DFT results

ScGeBiTe4, 2D sheet, +0.75% biaxial strain in its plane; vdW-DF2 (remark: doubtful); conduction band minimum below the vacuum level 5.38 eV
YI3, 2D sheet, on the lattice of NpI3; PBEsol+U; conduction band minimum below the vacuum level 3.77 eV
ordered W0.5Mo0.5O3, 2D sheet, +2% biaxial strain in its plane; DFT (PBEsol) (remark: doubtful: the cell isn't fully relaxed); conduction band minimum below the vacuum level 7.46 eV
Bi2O2ClBr, sheet, +2% biaxial strain in its plane; DFT-LDA; conduction band minimum below the vacuum level 5.09 eV
VOCl, 2D sheet, +1.2% biaxial strain in its plane; r2SCAN meta-GGA; conduction band minimum below the vacuum level 5.59 eV
SnGeS3, 2D sheet, +3% biaxial strain in its plane; DFT-LDA; conduction band minimum below the vacuum level 4.03 eV
BiOBr, 2D sheet; DFT (PBEsol); conduction band minimum below the vacuum level 4.81 eV
TiSn2Se6, 2D sheet; r2SCAN meta-GGA; conduction band minimum below the vacuum level 5.72 eV
In2Si2P3Br3, sheet, on the lattice of Al2Si2P3Br3; N12-SX (remark: doubtful); conduction band minimum below the vacuum level 3.63 eV
InBr3, 2D sheet; DFT (PBEsol); conduction band minimum below the vacuum level 4.25 eV
Sb2SeS2, 2D sheet, -1.5% biaxial strain in its plane; DFT (PBEsol); conduction band minimum below the vacuum level 4.25 eV
HfZrTi2Se8, sheet, +1% uniaxial strain in its plane, at right angles to a shortest lattice vector; HSE06 hybrid DFT; conduction band minimum below the vacuum level 5.17 eV
CdSn5O6, sheet, -1.6% biaxial strain in its plane; r2SCAN meta-GGA (remark: doubtful); conduction band minimum below the vacuum level 3.38 eV
As5P, 2D sheet; HSE06 hybrid DFT (remark: doubtful); conduction band minimum below the vacuum level 3.56 eV
Sb2S3, 2D sheet, on the lattice of Sb2Se3; DFT (PBEsol) (remark: doubtful: it relaxed to a cell whose proportions differ from the given one's by over 8%); conduction band minimum below the vacuum level 4.68 eV
ScSbSe3, 2D sheet, -0.8% biaxial strain in its plane; r2SCAN meta-GGA (remark: doubtful); conduction band minimum below the vacuum level 5.08 eV